- gas-phase dissociation Ir(OMe)2⁺ → Ir(OMe)⁺ + OCH3: ωB97M-V//ωB97X-D3(BJ) (remark: not checked against measurements; unsure, as CCSD(T) disagrees) dissociation energy at 0 K 4.25 eV
- α-quartz silicon(IV) oxide [P3_221], C at the Si position complexed with a K interstitial defect, charge 0, C1 symmetry, local vibrational mode: the highest of 3, mainly a stretch of O-C: r²SCAN (remark: its lab check passed, but had no case like this) harmonic frequency ω 1352 1/cm, harmonic LVM frequency (defect carbon as ¹³C instead of ¹²C) 1331 1/cm, ¹⁸O-labelled mode wavenumber in the harmonic approximation (label replacing one ¹⁶O at 1.32 Å from the C of the defect) 1320 1/cm
- gaseous SnCl3(O2CH)⁺, doublet, rearranged, cation of: trichloro(formato)tin: ωB97X-D3(BJ) Sn Hirshfeld charge 0.74 e, lowest Hirshfeld (stockholder) charge at any one chlorine centre -0.02 e, highest Hirshfeld charge on any Cl atom 0.06 e, Hirshfeld spin population on the Sn atom 0.01, minimum Cl atomic spin population (Hirshfeld) 0.00, most positive spin population of an individual chlorine atom from Hirshfeld analysis 0.28
- clean Ge(001)-(2×1) apart from the reaction site, reaction SiH3* → SiH2* + H* (decomposition of an adsorbed fragment; the group's H moves to a surface Ge atom that is bonded to its site, and its Si atom bonds to a surface Ge atom that is bonded to its site) at neighbouring atoms of two dimers in one row (Ge-SiH3 and Ge-H), cell cross-section 2.56 nm² parallel to the surface: r2SCAN+rVV10 E_ZPE(TS) − E_ZPE(initial state) -0.06 eV
- pristine RuAl(110), surface Ru atom (bonded to 6 Al and 4 Ru, and to 2 Cl of the adsorbate; 0.2 Å above the adsorbate-free surface's top heavy atom) beside reacted GeCl4 (split into ClGe (on Ru) and 3 × Cl (on Al and Ru)), surface coverage 1.00 nm⁻²: RPBE ΔSCF on r2SCAN+rVV10 geometries (remark: its lab check passed, but had no case like this; its calibration, in a metal, may not carry over; other products may be lower) ruthenium 3d5/2 electron binding energy below the Fermi level after calibration against a single experimental peak 278.93 eV
- Si(111), with one H on each top Si atom, etch step (*Si)GeH2Cl → *SiH + GeHCl(g) (GeHCl leaving), 1.15 nm² cell: HSE06-D3(BJ)//r2SCAN+rVV10 with a ωB97M-V cluster correction (remark: r2SCAN+rVV10 missed its lab check on desorption) reaction energy E_rxn with the separated products as the final state 1.57 eV
- zirconium trialuminide (103) surface [I4/mmm], outer planes as cut: Al/Al/Al/Zr at depths of 0.0/0.4/0.8/1.2 Å, axes: 4.0 × 4.0 × 17.3 Å: r2SCAN+rVV10//rev-vdW-DF2 (remark: not checked against measurements) E_surf (at mid-range chemical potentials) 1.9 J/m²
- isolated Nb⁰–In⁰ atom pair, lowest-energy electronic state found: scalar-relativistic r2SCAN energy spacing of the two most stable electronic configurations identified at an interatomic distance of 1 Å 0.01 eV, energy spacing of the two most stable electronic configurations identified at an interatomic distance of 1.1 Å 0.01 eV, energy spacing of the two most stable electronic configurations identified at an interatomic distance of 1.2 Å 0.02 eV, energy spacing of the two most stable electronic configurations identified at an interatomic distance of 1.3 Å 0.14 eV, energy spacing of the two most stable electronic configurations identified at an interatomic distance of 1.4 Å 0.11 eV, energy spacing of the two most stable electronic configurations identified at an interatomic distance of 1.5 Å 0.02 eV
- α-Al2O3 [R-3c], Ge on Al's site, charge -2, spin 1/2, about C3 symmetry, nucleus: Al with 6 O at 1.86 to 1.97 Å, 3.21 Å from the atom with the most spin: HSE (remark: this charge is never the stable one; the isotropic part lacks core polarization) isotropic component of the aluminum-27 hyperfine interaction -3.71 MHz, axial hyperfine coupling constant b of ²⁷Al with A∥ = a + 2b 0.55 MHz
- gaseous Co(NH2)(chd), name: amido(1,3-cyclohexadiene)cobalt: r2SCAN-D4//ωB97X-D3(BJ) (remark: not checked against measurements; a ground state's spin is unsure) vertical ionization energy 6.78 eV, first adiabatic ionization energy 6.68 eV, vertical EA 0.34 eV, adiabatic electron affinity EA_ad 0.35 eV, negative-ion vertical detachment energy 1.21 eV
- 2H-tungsten(IV) selenide, Ti at the W position: r2SCAN+rVV10 with HSE06 band edges (remark: less sure for a partly filled d or f shell; a lower state may be missing; this method missed its lab check) E(0/-) - E_VBM 0.35 eV, E_CBM - E(0/-) 1.16 eV
- freestanding HfO2 membrane with (101) faces and 6 cation layers, derived from the tetragonal P42/nmc polymorph, bare slab with 2 La replacing Hf in the second cation layer and 1 oxygen vacancy per 45 Å² in-plane cell, indices in the 3.6 × 3.6 × 5.2 Å basis: one-shot HSE06 on r2SCAN+rVV10 orbitals and geometries (remark: not checked against measurements; the doped film is only metastable; the k-mesh can miss a band edge) ionization potential (IP) at the face nearest the dopants 6.53 eV, ionization energy at the surface far from the dopants 7.90 eV, electron affinity (E_vac − EC), near-dopant face 1.78 eV, EA (far face) 3.15 eV, calculated VBM–CBM gap (counting any surface states) 4.8 eV
- SiH3SiH2 adsorbed on Ir(111) already carrying 13.6 F adatoms per square nanometre, 1.03 nm² of surface per periodic cell: RPBE//rev-vdW-DF2 (remark: the same calculation in rev-vdW-DF2 missed its lab check on clean surfaces) E_f (vs. SiH4(g), H2(g)) -0.55 eV
- BN [F-43m], C on B's site next to interstitial H, in its lowest form at each charge: DD-r2SCAN (remark: not checked against measurements) relaxation volume of the defect with charge +1, electron chemical potential at the VBM 4.1 Å^3, relaxation volume in charge state +1 with the Fermi level at the conduction band minimum 4.7 Å^3, linear strain dependence of the formation energy under in-plane biaxial tension on (001), defect charge +1, Fermi level pinned at the valence band edge -166 meV/%, minimum ∂E_form/∂ε over orientations, uniaxial tension along [110] with lateral relaxation, charge state +1, Fermi level at Ev -187 meV/%, upper limit over orientations of the formation energy vs. tensile strain slope, uniaxial stress along [110], charge +1, Fermi energy at the valence band edge 19 meV/%
- neutral O atom interacting with a second neutral O atom in vacuum, for the lowest-energy unrestricted determinant found: scalar-relativistic LDA (remark: unlike r2SCAN's) twice the total spin projection (2S_z) at 0.35 Å 0.00, twice the total spin projection (2S_z) at 0.4 Å 0.00, twice the total spin projection (2S_z) at 0.45 Å 0.00, twice the total spin projection (2S_z) at 0.5 Å 0.00
- hafnium(IV) silicate [I4_1/amd], P at the Si position complexed with a H interstitial defect, charge 0, Cs symmetry, local vibrational mode: the 2nd highest of 6, a bend or wag of H across its bond to P: r²SCAN kinetic energy distribution (KED) fraction for the H atom in the defect 0.94, fraction of the mode's kinetic energy on one O atom 1.63 Å from the defect P atom 0.03, angle of the mode eigenvector to the crystallographic c axis at the defect's hydrogen atom 29 °